Simulation summary

Crystal & Space group & Case & Method & Remark & Ionization energy [eV] \\
\hline
SmBr3 & Cmcm & (001) surface, ending in Br over SmBr, from the bulk band edges & r2SCAN+rVV10 & 4f levels left out & 7.3 \\